First-principles data

At the r²SCAN+rVV10 level, the reaction Hf-N + NH3 → Hf-NH2 + H-N of one molecule with one Hf-N bond in Hf₂Si₂O₅N₂ glass (at one 2.01 Å bond picked for a low transition state and for a low product, with the attacked Hf bonded to 4 O and 2 N, and the leaving N to 2 Si and 1 Hf at angles of 121° and 138° to the bond) (remark: barely checked against measurements; a learned potential made the glass; other bonds change too; probably about 0.2 eV too low, to judge by coupled cluster on molecules; the search is unsure in glasses with a metal; the attacked bond doesn't fully break; a higher saddle may lie on the way) shows a transition-state energy relative to the gas-phase molecule and pristine glass of -0.31 eV.

At the r2SCAN level, Ni on Ru's site at the top of the slip by 1/3[-12-10] on (10-10) in Ru (P63/mmc) (remark: not checked against measurements; the reference site may not be converged) shows a segregation energy at the site closest to the fault plane (negative = bound) of -0.098 eV and a segregation energy at the lowest-energy site near the fault (negative = bound) of -0.220 eV.

At the LAK on r²SCAN geometries level, a Zn atom (bonded to 4 O; 3.81 Å from the defect) at an O vacancy (charge 0; the missing O was bonded to 3 In; nearest metals In at 1.7 Å, In at 1.8 Å, In at 2.1 Å, Zn at 3.1 Å and In at 3.2 Å) in InGaZnO₄ in the amorphous phase (remark: such values missed their lab check; a learned potential made the glass) shows a zinc-67 quadrupolar coupling C_Q of 22.5 MHz.

At the rev-vdW-DF2 level, the reaction IrF* → Ir* + F* on Ir(211) precovered with 5.5 F per nm² (simulation cell of 1.09 nm² in the surface plane) (remark: the barrier may be too high, as the path starts above the reactants' lowest state) shows an Ir–F distance in the transition state, breaking bond of 4.80 Å, a magnitude of the imaginary frequency at the transition state in the rigid-slab approximation of 60 cm^-1, a total net Bader charge of the adsorbed species in the TS geometry of -0.53 e and a zero-point vibrational energy correction to the forward reaction barrier of -0.01 eV.

At the r²SCAN+rVV10//rev-vdW-DF2 level, Co(tmeda)(C2H5)Cl adsorbed on Co(0001) (tmeda: tetramethylethylenediamine) (remark: the same calculation in rev-vdW-DF2 missed its lab check; some starts fell apart, so it may be short-lived) shows a formation energy relative to Co(s), CH₄(g), NH₃(g), HCl(g) and H₂(g) of 5.49 eV.

At the transition-state theory on rev-vdW-DF2//r²SCAN+rVV10 (no better than guessing on published processes) level, the initial uptake of tricarbonyl(2,3-dimethylbutadiene)ruthenium with no inhibitor on bare Pt(111) vs. methylated a-SiO₂ as a SiOCH model (2.8 nm⁻² Si-CH₃, 1.4 nm⁻² OH) (p_precursor = 10 Pa) (remark: this method missed its lab check on sticking probabilities; first steps on ideal surfaces, not a film's selectivity; one patch of a glass that a learned potential made; the limits are for a further step that takes 1 s or no time; the slab may have a lower form; this approach missed its lab check on selectivity; uptake on Pt(111) may be too high; uptake on SiOCH may be too low) shows a log10 uptake-rate ratio, Pt(111) over SiOCH, at 250 °C (lower bound) of 12.6, a log10 uptake-rate ratio, Pt(111) over SiOCH, at 350 °C (lower bound) of 11.6, a log10(uptake rate on Pt(111) / uptake rate on SiOCH) at 250 °C, upper limit of 15.0 and a log10(uptake rate on Pt(111) / uptake rate on SiOCH) at 350 °C, upper limit of 14.0.

At the DLPNO-CCSD(T)/CBS//B3LYP-D4 plus ωB97M-V/SMD solvation level, the aqueous cleavage of the Si-N bond of Si(NHSiH3)(NH2)2-NH2 (a cluster model of silicon nitride) by F⁻ (3 further explicit waters, etchant at 1 mol/L, associative path) (remark: this method missed its lab check; ωB97M-V's Si-N barriers are far below those from measured etch rates) shows a ΔG‡ at 25 °C (maximum rise in G from the reactants or any prior minimum) of 77.0 kJ mol⁻¹ and a log10 of the pseudo-first-order Eyring rate constant per bond in s⁻¹ at 25 °C and 1 mol/L etchant of -0.7.

According to harmonic transition-state theory on optB88-vdW//rev-vdW-DF2, the reaction CH₂CH* + O* → C₂H₂* + OH* on the Rh(111) surface (remark: the same calculation in rev-vdW-DF2 missed its lab check on barriers; a lower path, on which other bonds change too, may exist) has a log10(k_f/s⁻¹) at 200 °C, per site at unit coverages of 1.4, a log10(k_f/s⁻¹) at 300 °C, per site at unit coverages of 3.5, a log10(k_f/s⁻¹) at 400 °C, per site at unit coverages of 4.9 and a log10(k_rev/s⁻¹) at 300 °C, per site at unit coverages of 2.2.